DFT results

formula	space group	system	method	result
ε-TiO	-	biaxially strained by +1.5% in the (0001) plane	HSE06	density of states N(E) averaged over approximately E_F ± 0.2 eV 0.069 states/eV per atom; strain energy E_s 7.125 meV/atom; mean in-plane stress σ_∥ (positive = tensile) 7.218 GPa
ZnGa3	P4/mmm	uniaxially strained by +1% along [110]	r2SCAN	mean ε_trans -0.260 %